Calculated properties

Formula; Symmetry; System; Theory; Workfunction (of the face with Ti) [eV]
cubic Cu (copper); Fm-3m; cleavage through a sheet of Ti on Cu sites in the (100) plane, titanium sheet concentration 3.92/nm², equivalent to 1 in every 4 primitive planar cells, neutral supercell, split at an interlayer distance of 1.79 Å and then relaxed, Ti on the exposed face; r²SCAN; 3.92